Calculated properties

one sulfur atom introduced into the amorphous Ti35Al15N50 structure, averaged over cells | r2SCAN on a learned potential's geometries (remark: an unconverged hop may be higher; one hop may have a higher saddle; a learned potential made the glass) | mean hop length along the easiest spanning path: 1.3 Å
Al[CH3C(NCH3)2](CH3)2 on Co(0001), Me-amd: N,N'-dimethylacetamidinate | detailed balance with unit sticking on optB88-vdW//rev-vdW-DF2 (remark: the same calculation in rev-vdW-DF2 missed its lab check on binding energies) | log10 of the desorption rate constant in s⁻¹ at 200 °C: 2.7
SiO2 on polar 4H-SiC surfaces, C atom (bonded to 1 C at 1.37 Å and 2 Si at 1.78 Å; bonded to the added C; 5.9 Å into the 4H-SiC from the interface at the Si face (0001) of 4H-SiC) at interstitial C (charge 0; spin moment 2 μB; 6.8 Å into the 4H-SiC from the interface at the Si face (0001) of 4H-SiC) in a stack | HSE06 ΔSCF (remark: atoms' shifts narrowly missed their lab check; one small model of the interface; the mean of any spin-split line) | ΔBE (C 1s, same atom, with defect minus without): -0.33 eV
gas-phase metathesis (MeCp)PtMe₃ + SiCl4 → (MeCp)PtMe₂Cl + SiCl3CH3 | PW6B95-D3(BJ)//ωB97X-D3(BJ) (remark: not checked against measurements; part of the path wasn't followed, so the barrier may be higher) | enthalpy of activation at 298 K (singlet pathway, from separated reactants): 158.1 kJ mol⁻¹
SiCl4 adsorbed on Si-terminated CoSi2(111) precovered with 3.4 cyclopentadienyl (Cp) per nm², cell cross-section 1.49 nm^2 | rev-vdW-DF2 (remark: the search may have missed a lower arrangement of the layer) | r_max(Cl–Si), adsorbate-internal bonds: 2.04 Å
RhCl(CO)2 adsorbed on Si-terminated MnP-type RhSi(011) (axes b < a < c) precovered with 3.8 N(CH3)2 per nm², 1.58 nm² cell | rev-vdW-DF2 | adsorbate Rh–Cl bond length: 2.67 Å
monoclinic zirconium(IV) oxide in P2_1/c, Sb(Zr), net magnetization 1 μB (q = 0), 0 μB (q = -1) | HISS (remark: one charge is never the lowest (negative U); such values missed their lab check) | vertical optical emission energy, conduction band to defect, charge 0 before capture: 1.43 eV | vertical electron photoionization energy of the defect in charge state -1: 4.04 eV
amorphous Ga-Zn mixed oxide with a molar Ga-to-Zn ratio of 1:1, O atom (of a hydroxyl; neighbours Ga at 1.88 Å (which has 4 O), Zn at 2.07 Å (5 O), Zn at 2.27 Å (5 O); H at 1.001 Å; 1.0 Å from the defect) at interstitial H (charge +1; as a hydroxyl; nearest metals Ga at 2.2 Å, Zn at 2.4 Å, Zn at 2.5 Å, Zn at 2.6 Å and Ga at 2.7 Å), broadening of 1 eV, energy axis shifted so the ZnO peak matches experiment | r2SCAN with half a core hole (remark: not checked against measurements; a learned potential made the glass) | peak photoabsorption cross section in the single-peaked O K-edge spectrum: 1.47 Mb
rhombohedral dibismuth triselenide in R-3m, F(Se), 6c Wyckoff site, 3-fold coordinated by bismuth at 2.85 Å on average, optimal growth conditions for incorporation, fluorine and selenium chemical potentials of -3.57 and -0.73 eV relative to the pure elements | r2SCAN+rVV10 with HSE06 band edges + a hydrogenic model with r2SCAN's band mass (remark: not checked against measurements) | defect formation energy ΔHD,q (q = 0, EF = EV): 1.01 eV
tetragonal strontium titanium trioxide in I4/mcm, vanadium dopant on a Ti site, charge 0, spin 1/2, about C1 symmetry, nucleus: V with 6 O at 1.75 to 2.02 Å, part of the defect and with the most spin | hybrid DFT (HSE06) (remark: not checked against measurements; some of the distortion may be the host's own) | CQ(⁵¹V): -5.47 MHz | EFG asymmetry (Vxx − Vyy)/Vzz: 0.02
bixbyite In2O3 in Ia-3, Zn on In's site next to interstitial F, charge -1, spin 1/2, on the In site with 6 O at a mean 2.18 Å, about C1 symmetry | PBEsol on HSE06 geometries | total spin population on the F atoms: 0.07 electrons | total spin population on the In atoms: -0.01 electrons | total spin population on the O atoms: 0.92 electrons | total spin population on the Zn atoms: 0.02 electrons
beta-gallium sesquioxide, (Li(Ga) + Si(Ga)) complex, charge 0, spin 1/2, on the Ga site with 4 O at a mean 1.84 Å and the Ga site with 4 O at a mean 1.84 Å, about C1 symmetry, nucleus: Ga with 4 O at 1.81 to 1.89 Å, 1.89 Å from the atom with the most spin | r2SCAN on HSE06 geometries (remark: the isotropic part lacks core polarization; in a test radical the isotropic part was over 25% off the all-electron value) | isotropic hyperfine parameter a(⁶⁹Ga): -83.5 MHz | dipolar hyperfine coupling T(⁶⁹Ga) (A∥ = A_iso + 2T): 1.49 MHz
Ni at the fcc Cu Σ7 (321)[-111] symmetric tilt GB, one impurity atom per 0.96 nm² | DFT-PBEsol (remark: only its sign in r2SCAN was checked against measurements) | Rice-Wang change in work of separation per solute atom, solute at its most stable site on either fracture surface (negative if embrittling): 0.00 eV
ZrF4 (β polymorph), (100) surface, ligand transfer F* + In(CH3)3 → CH3* + InF(CH3)2, which hands CH3 to a top Zr atom (originally bonded to 6 F), 1.54 nm^2 surface supercell | transition-state theory on rev-vdW-DF2//r2SCAN+rVV10 (remark: r2SCAN+rVV10 missed its lab check on barriers; a lower path may exist; the products lie above the transition state) | log10 r (r in s⁻¹ per free site) from the gas phase at 1 Torr, 150 °C: 3.9 | log10 r (r in s⁻¹ per free site) from the gas phase at 1 Torr, 250 °C: 2.8 | log10 r (r in s⁻¹ per free site) from the gas phase at 1 Torr, 350 °C: 2.1 | log10 of the first-order rate constant in s⁻¹ for reaction of the adsorbed reactant at 150 °C: 8.3 | log10 of the first-order rate constant in s⁻¹ for reaction of the adsorbed reactant at 250 °C: 9.0 | log10 of the first-order rate constant in s⁻¹ for reaction of the adsorbed reactant at 350 °C: 9.4
the aqueous cleavage of the Si-H bond of Si(SiH3)F2-H (a cluster model of silicon) by acid hydrolysis with H3O⁺, 3 further explicit waters, etchant at 1 mol/L, associative path | PBE0-D3(BJ)/SMD//B3LYP-D4 (remark: this method missed its lab check; no saddle was found, so a constrained structure stands in for it; probably too high, as the hydronium must stay beside the bond) | activation free energy from the separated reactants to the first transition state (Si–O bond formation) at 25 °C: 53.4 kJ mol⁻¹
AlSb in F-43m, recoiling Sb atom, bonded to 4 Al, 144-atom cell at 0 K, kicked along [0.32 -0.48 1], 26° from pointing at a bonded neighbour, on a line that passes 1.2 Å from the Al atom 2.4 Å ahead, one trajectory after a recoil of 14.3 eV | r2SCAN molecular dynamics | E_pot(t = 863.39 fs) − E_pot(perfect crystal): 8.03 eV | E_pot(t = 1291.92 fs) − E_pot(perfect crystal): 6.86 eV